one-shot HSE06 on r²SCAN+rVV10 orbitals and geometries run on free-standing HfO2 slab (parent phase: antipolar orthorhombic Pbca, orientation: (100), cation layers: 6), orientation given for a 10.0 × 5.2 × 5.0 Å bulk cell, top and bottom each with 1 × (O exchanged for 2 Cl) per 26 Å² (remark: not checked against measurements) finished: surface energy γ (mean of both faces, relative to the crystal and free HCl and H2O at 0 K) = 1.18 J m-2, ΔE vs. bulk m-phase (P21/c) and free HCl and H2O at 0 K = 380.9 meV per cation, parent bulk phase energy with the monoclinic (P21/c) bulk set to zero = 56.9 meV per cation, total-energy change per oxygen atom of the bare film replaced by 2 Cl, with uptake of HCl and release of H2O (exothermic if negative) = -1.269 eV, ionisation potential shift relative to the clean slab (measured from the bulk valence band maximum, averaged over the two faces) = 1.06 eV
r²SCAN ΔSCF on r²SCAN+rVV10 geometries run on (101) face of alpha-cristobalite SiO2 carrying 4.9 hydroxyls per square nanometre as single silanols, surface O atom (bonded to H and Si, and to Al of the adsorbate; level with the adsorbate-free surface's top heavy atom) beside the adsorbed product of the step O-AlMe(OiPr)* + H → O-Al(OiPr)* + CH4 (earlier: AlMe2(OiPr) monomer binds at O-H and loses Me as CH4), surface coverage 0.61 nm⁻² (remark: its lab check passed, but had no case like this; the product may have lower forms) finished: binding energy Eb of the oxygen 1s level with respect to the vacuum level of the surface without adsorbates (calibrated to one measured line) = 539.86 eV, O 1s core-level shift with respect to the substrate line = 1.88 eV, initial-state component of the O 1s binding energy shift with respect to the substrate line = 1.76 eV, screening component of the substrate-referenced oxygen 1s binding-energy shift = 0.12 eV
r²SCAN + transition-state theory with r²SCAN vibrations run on CuAl2 (I4/mcm), 0.2 at.% excess Al (remark: this method missed its lab check on diffusion in compounds; a lower path may exist) finished: Ea of the formula-unit net-transport diffusivity (not tracer) at 300 °C, ⊥ c = 1.98 eV, log10[Df.u. (cm² s⁻¹)] for net mass transport, not tracer diffusion, at 100 °C, ⊥ c = -27.5, log10[Df.u. (cm² s⁻¹)] for net mass transport, not tracer diffusion, at 300 °C, ⊥ c = -18.1, log10[Df.u. (cm² s⁻¹)] for net mass transport, not tracer diffusion, at 400 °C, ⊥ c = -15.5, pre-exponential factor of the net-transport (non-tracer) diffusion coefficient of whole formula units in the basal plane = 0.2 cm²/s, ΔV* of the net-transport diffusivity of whole formula units (not tracer), in the basal plane = 1.00 atomic volumes
ωB97M-V/SMD//B3LYP-D4 run on Si–N bond cleavage in SiH(NH2)2–NHSiH3 (cluster model of H-rich nitride or polysilazane) by H3PO4 in aqueous solution, 3 additional explicit H₂O, etchant at 1 mol L⁻¹, alternative pathway (associative) rather than the lowest found (remark: this method missed its lab check; ωB97M-V's Si-N barriers are far below those from measured etch rates) finished: Gibbs free energy barrier at 25 °C (largest rise from the reactants or any preceding minimum) = 28.6 kJ mol⁻¹
scalar-relativistic r²SCAN run on single gas-phase pair of neutral Ar and Se atoms, lowest electronic state found, interaction energy divided by the bare nuclear Coulomb repulsion (remark: not checked against measurements) finished: φ(r = 0.5 Å) = 0.0672, φ(r = 0.6 Å) = 0.0446, φ(r = 0.7 Å) = 0.0316, φ(r = 0.8 Å) = 0.0235, φ(r = 0.9 Å) = 0.0176, φ(r = 1 Å) = 0.0130
PBE0-D3(BJ) run on gaseous InMe3(NCMe), NCMe: acetonitrile finished: electric dipole moment = 6.82 D, HOMO energy level = -6.25 eV, calculated ε_LUMO − ε_HOMO = 5.54 eV, E_ZPE = 398.7 kJ mol⁻¹, S⦵(298 K) = 494 J/(mol K), harmonic wavenumber of the strongest infrared band = 720 1/cm
HSE06 on r²SCAN geometries run on a-InGaZnO4 at a low density of 5.53 g/cm³, In atom (bonded to 5 O; 3.79 Å from the defect) at an O vacancy holding two H (charge 0; as two H on metals; the missing O was bonded to 1 Ga and 2 Zn; nearest metals Zn at 1.7 Å, Ga at 2.2 Å, Zn at 2.6 Å, Zn at 3.3 Å and Ga at 3.7 Å) (remark: such values missed their lab check, which had only other elements; a learned potential made the glass; includes a lasting rearrangement of the glass) finished: C_Q(¹¹⁵In) = -197 MHz
rev-vdW-DF2 run on Si(100)-(2×1) with coadsorbed OH and H (one pair per dimer, all OH along one edge of the dimer row), band of the Si-O stretch of OH bonded to Si (one mode per cell) at the reacting site after the step O-H* + Hf(NEtMe)4 → O-Hf(NEtMe)3* + HNEtMe, A_cell = 1.2 nm² (remark: the product may have lower forms) finished: bond length averaged over the stretching bonds = 1.668 Å
DD-PBE0 on r²SCAN geometries run on an extra Al atom in borophosphosilicate glass with three B and two P to 14 Si, charge 0, mean over cells' lowest sites (remark: not checked against measurements; the glass is a bond-switching model) finished: incorporation energy relative to an isolated Al atom = -4.51 eV
scalar-relativistic Hartree-Fock run on single gas-phase pair of neutral Na and Os atoms, lowest electronic state found, head-on collision, vs. center-of-mass energy (remark: not checked against measurements) finished: apsis of the collision at 300 eV = 0.752 Å, apsis of the collision at 1000 eV = 0.533 Å, apsis of the collision at 3000 eV = 0.3663 Å
r²SCAN+rVV10 run on acetone adsorbed on bare α-Al2O3(0001), associative (non-dissociative) adsorption at 0.73 nm⁻² finished: E_def,surf = 0.42 eV, E_def(adsorbate) = 0.11 eV, interaction energy between the deformed adsorbate and the deformed surface = -2.28 eV, non-local van der Waals contribution to the adsorption energy = -0.24 eV
a collision-limit estimate on CCSD(T)//PBE0-D3(BJ) run on gas-phase reaction Hf(NH2)(NMe2)3 → Hf(NMe2)3 + NH2 (remark: not checked against measurements) finished: log₁₀ of the upper-bound high-pressure-limit rate coefficient in s⁻¹ at 200 °C = -31.2, log₁₀ of the upper-bound high-pressure-limit rate coefficient in s⁻¹ at 300 °C = -22.8, log₁₀ of the upper-bound high-pressure-limit rate coefficient in s⁻¹ at 400 °C = -16.8
r²SCAN run on hexagonal ruthenium (P6_3/mmc, no. 194), monovacancy (remark: not checked against measurements) finished: migration volume along c = 2.6 Å^3, harmonic TST attempt frequency (Vineyard) for hops along c = 32 THz, magnitude of the imaginary frequency at the saddle point along c = 4.6 THz
rev-vdW-DF2 run on adsorbed CH3C(CH)N on Al-terminated Al3Ta(110) finished: shortest C–Al bond length between adsorbate and surface = 2.12 Å, shortest N–Al bond length between adsorbate and surface = 1.97 Å, shortest N–Ta bond length between adsorbate and surface = 2.27 Å, d_C–H of the adsorbed species = 1.10 Å, longest intra-adsorbate C-C bond length = 1.51 Å, d_C–N of the adsorbed species = 1.38 Å
B3LYP-D4/C-PCM run on intermediate in the aqueous cleavage of the Y-O bond of Y(OH)F(H2O)-OY(OH)2(H2O) (a cluster model of Y2O3) by H2O2 (keeping its O-O bond), 3 further explicit waters, etchant at 1 mol/L, a path on which the metal first binds the new group; at this point: with the bond whole and a new group other than water on the metal finished: Y–O(leaving group) distance = 2.309 Å
harmonic transition-state theory on optB88-vdW//rev-vdW-DF2 run on elementary step cyclo[CH(O)CHCHCHCHCH]* + O* -> cyclo[CCHCH(O)CHCHCH]* + OH* on the Ir(211) surface (remark: the same calculation in rev-vdW-DF2 missed its lab check on barriers) finished: log10(kf/s⁻¹) at 200 °C, per site at unit coverages = -2.5, log10(kf/s⁻¹) at 300 °C, per site at unit coverages = 0.1, log10(kf/s⁻¹) at 400 °C, per site at unit coverages = 2.0, log10 of the backward rate constant in site⁻¹ s⁻¹ at 300 °C and unit coverages = 4.8